(11$\bar{2}$0) CuCaAs surface (#187), 4.1 Å film | HSE06 (remark: doubtful: it includes the strain energy of another functional's geometry) | surface energy: 0.94 J/m2
tantalum mononitride (TaN) (#189), chlorine incorporated on the nitrogen sublattice (Cl$_\text{N}$), 1 in 18 | r2SCAN | density of states within about 0.4 eV of the Fermi level: 0.208 states/eV per atom